First-principles data

At the derived from the RPA on formation and cohesion (on PBEsol's orbitals) level, Li4Ga3H12(BH4) in Cm, monoclinic shows a random-phase approximation (RPA) formation energy E_f normalized per H atom of -0.23 eV.